Simulation summary

According to PBEsol ΔSCF on r²SCAN+rVV10 geometries, a surface Rh atom (bonded to 9 Rh, and to Se of the adsorbate; 0.1 Å above the adsorbate-free surface's top heavy atom) beside reacted H2Se (split into Se (on Rh) and 2 × H (on Rh)) on pristine rhodium (111) substrate (adsorbate coverage of 1.01 per nm²) (remark: its lab check passed, but had no case like this; other products may be lower) has a Rh 3d5/2 core-level binding energy relative to E_F (calibrated against one experimental peak) of 307.05 eV and a Rh 3d5/2 CLS relative to the substrate component of -0.16 eV.